Simulation summary

am-InGaZnO4, Zn atom (bonded to 4 O; 3.66 Å from the defect) at interstitial H (charge -1; as a hydroxyl; nearest metals Zn at 2.1 Å, Ga at 2.4 Å, In at 2.5 Å, Zn at 2.6 Å and Zn at 2.7 Å)
functional: HSE06 on r2SCAN geometries
remark: such values missed their lab check; a learned potential made the glass; metals trap two of the electrons, and in HSE06 such forms are almost never as stable as charge +1; includes a lasting rearrangement of the glass; the sign means little, as η is near 1
zinc-67 quadrupolar coupling C_Q: -18.1 MHz